DFT results

| Crystal | Space group | Theory | D(E) averaged from about 0.2 eV below to about 0.2 eV above EF [states/eV per atom] | Near-EF spin polarization [%] | Largest on-site spin moment [μ_B] |
|---|---|---|---|---|---|
| tetragonal ZrTi₂PbO₆ | P4/mmm | r2SCAN | 0.542 | 69.26 | 0.455 |